| formula | symmetry | theory | energy offset ΔE to the next same-spin valence band [eV] |
|---|---|---|---|
| BiNiIO6 | P-31c | r²SCAN | 0.13 |